Simulation summary

With DFT (r2SCAN), we obtain for Y₃Cu₆Sn₅ (No. 71) a density of 7.64 g cm⁻³, an energy relative to competing phases of 20 meV per atom, a cohesive energy (E_coh) of 4.13 eV atom⁻¹ and a N(EF) of 0.26 per eV per atom.
With DFT (r2SCAN), we obtain for cubic double perovskite Ba₂YIrO₆ a magnetization M of 0.2 μ_B/atom.